An O atom (bonded to 2 In and 2 Zn; 2.69 Å from the defect) at an O vacancy holding one H (charge -1; as H on metal; the missing O was bonded to 3 In; nearest metals In at 1.6 Å, In at 1.9 Å, In at 2.1 Å, Zn at 3.0 Å and Zn at 3.3 Å) in a-InGaZnO4 at a low density of 4.75 g/cm³ was studied in LAK on r²SCAN geometries (remark: such values missed their lab check; a learned potential made the glass; it may ionize in a larger cell; metals trap two of the electrons, and in HSE06 such forms are almost never as stable as charge +1), where its ¹⁷O quadrupolar coupling constant C_Q equals -1.83 MHz.